First-principles data

GGA-PBEsol predicts that In2GaP3 (space group I-4m2) (-3% biaxial strain in the (110) plane, other dimensions held) (remark: without LO-TO splitting) has a highest-frequency Γ mode without LO–TO splitting of 364 cm^-1. MACE-MPA-0 (machine-learned potential) predicts that Fe2NiPdB4 (space group Pm) (remark: without LO-TO splitting) has a highest-frequency Γ mode without LO–TO splitting of 679 cm^-1. SevenNet-0 (machine-learned potential) predicts that Sr2HfNbO6 (space group P4/mmm) (remark: without LO-TO splitting) has a highest-frequency Γ mode without LO–TO splitting of 679 cm^-1. LDA predicts that ordered Sn0.5Ge0.25Si0.25 (space group P3m1) (+0.75% biaxial strain parallel to (0001)) (remark: without LO-TO splitting) has a highest-frequency Γ mode without LO–TO splitting of 346 cm^-1. LDA predicts that InScZnO4 (space group R3m) (remark: without LO-TO splitting) has a highest-frequency Γ mode without LO–TO splitting of 654 cm^-1. MACE-MPA-0 (machine-learned potential) gives Zn3SSe2 (space group I-4m2) (-3% axial strain along [001] at fixed cross-section) (remark: without LO-TO splitting) a highest-frequency Γ mode without LO–TO splitting of 285 cm^-1. GGA-PBE gives a 2D form of W2Se3O (remark: without LO-TO splitting) a highest-frequency Γ mode without LO–TO splitting of 533 cm^-1. MACE-MPA-0 (machine-learned potential) predicts that BaBi2HfO6 (space group R32) (remark: without LO-TO splitting) has a highest-frequency Γ mode without LO–TO splitting of 644 cm^-1. PET-OMat-S (machine-learned potential) gives HfZrN (space group Cmmm) (remark: without LO-TO splitting) a highest-frequency Γ mode without LO–TO splitting of 503 cm^-1. EAM (force field) gives ordered W0.5Mo0.5 (space group Cmmm) (+0.8% biaxial strain parallel to (100)) (remark: without LO-TO splitting) a highest-frequency Γ mode without LO–TO splitting of 261 cm^-1. GGA-PBEsol predicts that InGa2P2As (space group I-4m2) (remark: without LO-TO splitting) has a highest-frequency Γ mode without LO–TO splitting of 347 cm^-1. GGA-PBEsol gives K3Mo2O7Cl (space group P63/mmc) (remark: without LO-TO splitting) a highest-frequency Γ mode without LO–TO splitting of 968 cm^-1. GGA-PBE predicts that SrAgAs (space group P63/mmc) (ε_[1-100] = +2.4%, uniaxial) (remark: doubtful: differences from other cells or methods may come from unequal k-meshes, smearings or other settings; without LO-TO splitting) has a highest-frequency Γ mode without LO–TO splitting of 164 cm^-1. MACE-MPA-0 (machine-learned potential) predicts that Li5SbO (space group F-43m) (remark: without LO-TO splitting) has a highest-frequency Γ mode without LO–TO splitting of 775 cm^-1. MACE-MPA-0 (machine-learned potential) gives ordered TiSi0.75Ge0.25 (space group Fmmm) (remark: without LO-TO splitting) a highest-frequency Γ mode without LO–TO splitting of 377 cm^-1. PET-OMAD-S (machine-learned potential) predicts that Ge4TeSe3 (space group R3m) (at 8 GPa) (remark: without LO-TO splitting) has a highest-frequency Γ mode without LO–TO splitting of 187 cm^-1.